{"formula": "Fe₁₃Pt₃", "sg": "#221", "xc": "r2SCAN", "maximum local magnetic moment [μB]": 3.08, "magnetisation μ_0M [T]": 2.24, "abs(P(E_F)) [%]": 42, "lowest energy among non-FM spin configurations, referenced to FM [meV per magnetic atom]": 102}
{"formula": "Ba₂CuPdO₄", "sg": "#12", "xc": "r2SCAN", "maximum local magnetic moment [μB]": 0.55, "magnetisation μ_0M [T]": 0.00, "lowest energy among non-FM spin configurations, referenced to FM [meV per magnetic atom]": -44.8}